DFT results

crystal, case, method, remark, result
"hydroxylated monoclinic HfO2(-111) surface (2.3 terminal OH/nm², 2.3 bridging OH/nm²)", "C atom (bonded to 3 H and Si; one of 6 alike) of intact adsorbed SiMe3(NHSiMe3), adsorption density 0.76 nm⁻²", r²SCAN ΔSCF on r²SCAN+rVV10 geometries, not checked against measurements, core-level C 1s binding-energy shift (relative to C bonded to 3 H and Si in gaseous SiMe3(NHSiMe3)) -0.30 eV; initial-state part of the C 1s shift (relative to C bonded to 3 H and Si in gaseous SiMe3(NHSiMe3)) 0.62 eV
amorphous SiO2 with 2.1 OSiMe3 and 2.1 OH per nm², "C atom (in C11H20O2; bonded to 4 C; one of 2 alike) of reacted 2,2,6,6-tetramethyl-3,5-heptanedione (enol) (turned into C12H23O2 (with CH3 from the slab, on Si)), coverage 0.69 per nm²", PBEsol ΔSCF on r²SCAN+rVV10 geometries, "not checked against measurements; one small patch, and a learned potential made the glass; the surface is metastable, as it has a lower form; other products may be lower", "core-level C 1s binding-energy shift (relative to C bonded to 4 C in gaseous Hthd, a mean over 2 such atoms) -1.34 eV"